First-principles data

According to LDA on r²SCAN+rVV10 geometries, an isolated slab with 6 metal-atom layers built from bulk P42/nmc ZrO$_2$ in the (101) orientation (indexed on a 3.6 × 3.6 × 5.2 Å cell, with 2 H2O taken up on each face, doped with 1 Si for Zr per 45 Å² cell, dopants in the second cation layer) (remark: the same calculation in r2SCAN+rVV10 missed its lab check) has a segregation energy relative to the film center (negative = favorable) of -0.799 eV per Si.
According to PBEsol on r²SCAN+rVV10 geometries, a β-Ga$_2$O$_3$(100) slab in vacuum (6 cation layers, bulk space group C2/m) (indexed on a 12.2 × 3.0 × 5.8 Å cell, 2×1 cell, bare, doped with 1 Si for Ga and 1 N for O per 35 Å² cell, dopants in the second cation layer) (remark: the same calculation in r2SCAN+rVV10 missed its lab check) has a segregation energy relative to the film center (negative = favorable) of -0.133 eV per Si.
According to r²SCAN on r²SCAN+rVV10 geometries, a substrate-free Hf$_{0.5}$Zr$_{0.5}$O$_2$ film with a thickness of 6 cation layers, cut parallel to the (111) plane of the polar Pca21 crystal (polar axis c, Hf and Zr in alternate planes, with 1 × (OH⁻ added on the positive face and H⁺ added on the negative face), doped with 1 Si for Hf per 45 Å² cell, dopants in the outermost cation layer at the polarization's negative face) (remark: the same calculation in r2SCAN+rVV10 missed its lab check; includes a lasting rearrangement of the host) has a segregation energy relative to the film center (negative = favorable) of -1.439 eV per Si.
At the r²SCAN+rVV10 level, a slab model of the monoclinic HfO$_2$ (-111) surface (P21/c, free-standing, 6 cation layers) (with 2 H2O taken up on each face, doped with 1 Si for Hf per 44 Å² cell, dopants in the outermost cation layer) (remark: this method missed its lab check; includes a lasting rearrangement of the host) shows a segregation energy relative to the film center (negative = favorable) of -1.315 eV per Si.